NbMoIr6 (P-6m2, #187) was studied in PET-OMAD-S (machine-learned potential), where its incompressibility equals 340 GPa.
Within DFT (LDA), CsGaCl3 (Pm-3m, #221) is found to have an incompressibility of 41 GPa.
Within SevenNet-0 (machine-learned potential), SrIr3Zn2 (P6/mmm) is found to have an incompressibility of 144 GPa.
PdIn4 (I4_1/a, #88) was studied in PET-OMat-S (machine-learned potential), where its incompressibility equals 45 GPa.